- tantalum carbide (Ta6C5) (C2/m): r2SCAN mean distance from the Ta site to its 5 nearest neighbours 2.208 Å